Q: What does r²SCAN give for MnTcAs [P4/nmm]?
A: The maximum atomic magnetic moment μ$_{max}$ is 3.85 μB, the magnetization is 0.00 T, the magnitude of the spin polarisation of the Fermi-level density of states is 0.0 % and the energy by which FM order is favored over the best competing order is -93 meV per magnetic atom.

Q: What does r2SCAN with independent particles and HSE06's gap, where absorption reaches 1 per μm give for SnP$_7$ [R$\bar{3}$] (gap: HSE06, wavelength: 589, thickness: 500)?
A: The absorption onset (α = 1 μm⁻¹) is 2.33 eV.

Q: What does r2SCAN+D4 give for SiCNBr$_3$ [R3m]?
A: The average volume per atom is 31.5 A^3/atom.

Task: estimate the r²SCAN result for NiFe2O4 [Imma].
Answer: calculated electronic band gap 0.55 eV

Task: estimate the r²SCAN result for VMnK$_2$O$_4$ [I$\bar{4}$] (remark: the magnetic order is undecided).
Answer: magnetization M 0.00 μB/atom

Task: estimate the a learned potential, which relaxed it where DFT didn't result for OsCaO$_2$N [Pna2$_1$].
Answer: MLFF-relaxed volume 11.37 A^3/atom, energy of formation from structural optimisation using only a machine-learning force field -1.436 eV per atom and energy above hull after MLIP-only relaxation 242 meV per atom

Task: estimate the r²SCAN result for ZnAgMn [Pnma].
Answer: magnetization M 1.40 μB/atom

Task: estimate the r²SCAN result for ZrSeS$_2$ [Pnma].
Answer: average volume per atom 22.5 A^3/atom

Task: estimate the r2SCAN+U result for CrCoHTeO$_6$ [Pc].
Answer: maximal altermagnetic spin-splitting energy 0.27 eV, mean altermagnetic band splitting 0.044 eV and stabilization energy of the best altermagnetic state over the best non-altermagnetic state 3.0 meV per magnetic atom

Task: estimate the r²SCAN result for SnTlNi$_3$S$_2$ [R$\bar{3}$m].
Answer: ρ 7.91 g/cc, energy above the convex hull of competing phases 40 meV per atom, atomisation energy per atom 3.95 eV per atom and total density of states (TDOS) at E$_F$ 0.42 per eV per atom

Task: estimate the HSE06 result for Cr$_2$Y$_2$O$_7$ [I4$_1$/a].
Answer: calculated smallest direct band-gap energy E$_g$,dir 2.31 eV and ρ 5.38 g/cc

Q: What does r²SCAN give for CuCo$_4$Y [P$\bar{6}$m2]?
A: The average volume per atom is 13.8 A^3/atom.